First-principles data

Calculations on tetragonal ZnBeTe₂ (P4̄m2, no. 115) (+1.6% uniaxial strain along [110], other dimensions held) with GGA-PBEsol yield a computed energy gap of 1.64 eV.